According to DFT (LDA), NbLuO4 (I41/amd) has a hole effective mass (harmonic mean over directions) of 1.421 mₑ.